Computed values

DFT (r2SCAN) run on cubic O₁₂ReU₃ (space group Im-3m), +1.5% equibiaxial strain in (110) finished: net spin moment = 0.06 μB per atom
DFT (LDA) run on tetragonal CdMnSi (space group P4/nmm) finished: net spin moment = 0.00 μB per atom
DFT-PBEsol run on monoclinic Al₄C₄FeMnMo₆ (space group Cm), uniaxial ε_[010] = +2.4%, ε⊥ = 0 finished: net spin moment = 0.15 μB per atom
DFT-PBEsol run on tetragonal AlFe₈ (space group I4/mmm) finished: net spin moment = 1.79 μB per atom